| formula | space group | method | effective density of valence states at 300 K [per cm³] | distance to the next valence band of its spin [eV] | distance to the valence top of the other spin [eV] |
|---|---|---|---|---|---|
| ZnMoF6 | R-3 | r2SCAN+U | 1.4e+21 | 0.00 | 2.17 |
| rhombohedral Li3CrCl6 | R-3 | r2SCAN+U | 9.3e+20 | 0.00 | 0.14 |